Computed values

According to PBEsol on HSE06 geometries, interstitial Sc in diamond cubic elemental silicon (charge +2, spin 1/2, about C3v symmetry, nucleus: Si with 4 Si at 2.33 to 2.48 Å and 1 Sc at 2.49 Å, 2.49 Å from the atom with the most spin) has a net spin on the atom (in its Voronoi cell) of 0.026 electrons.